Hf2Ni2BiSb [C2/m]
functional: r2SCAN+D3(BJ)
remark: doubtful: the cell and its end members may not have kept one structure
mixing enthalpy with respect to Pmma HfNiBi and Pmma HfNiSb: -3.803 meV atom⁻¹